Computed values

Hf$_2$AlB$_6$ (P6/mmm) by r2SCAN -> volume 9.4 Å³/atom
BaWF$_6$ (Fm-3m), +2% uniaxial strain along [001] by r2SCAN -> volume 24.0 Å³/atom
LiNaZnS2 (C2/c) by optPBE-vdW -> volume 22.2 Å³/atom
ScPdIn (Cmcm) by PBEsol -> volume 18.6 Å³/atom
BaSrAuSb (F-43m) by PBEsol -> volume 31.4 Å³/atom
Be6TeO5 (P31m) by PBEsol -> volume 9.0 Å³/atom
HfPt2Ag (I4/mmm) by PET-OMat-S (machine-learned potential) -> volume 16.8 Å³/atom
BaRh$_2$Sn (R-3m), -1.5% uniaxial strain along [0001] by PBEsol -> volume 24.3 Å³/atom
GaSiS (R-3m) by optB88-vdW -> volume 22.3 Å³/atom
WTi4 (C2/m) by r²SCAN+SOC -> volume 16.7 Å³/atom
AlSbSe$_3$ (C2/m) by r²SCAN+D3(BJ) -> volume 28.1 Å³/atom
Mg$_2$CdS$_3$ (Cc) by CHGNet 0.3.0 (machine-learned potential) -> volume 24.2 Å³/atom
BeAg₂GeTe₃Se (P1), biaxially strained by +3% in the (001) plane by PET-OMAD-S (machine-learned potential) -> volume 26.9 Å³/atom
PbB$_2$S$_3$F$_2$ (P31m) by optB86b-vdW -> volume 16.6 Å³/atom
ZnCdN12 (P1) by r2SCAN -> volume 15.1 Å³/atom
InAl4N5 (R-3m), -0.8% biaxial strain in the (0001) plane by PET-OMat-S+D3(BJ) (machine-learned potential) -> volume 8.9 Å³/atom
ordered LaSb$_{0.75}$As$_{0.25}$ (Pm-3m) by PET-OMAD-S (machine-learned potential) -> volume 33.0 Å³/atom
K$_2$H$_6$SiO$_6$ (R-3) by r2SCAN -> volume 9.3 Å³/atom
PtAl$_4$Ge (P4/mmm) by rev-vdW-DF2 -> volume 18.1 Å³/atom
Mg$_2$Cd$_4$S$_5$Se (Pmm2) by r2SCAN -> volume 20.0 Å³/atom
NbWAl (Imma) by r2SCAN -> volume 16.5 Å³/atom
LaMo2Ga2C (P4/mmm) by r2SCAN -> volume 17.3 Å³/atom
K$_2$HSeI (P2$_1$/m) by r²SCAN+D3(BJ)-ATM -> volume 32.3 Å³/atom
PdIrGe (P63mc) by vdW-DF3-opt1 -> volume 15.0 Å³/atom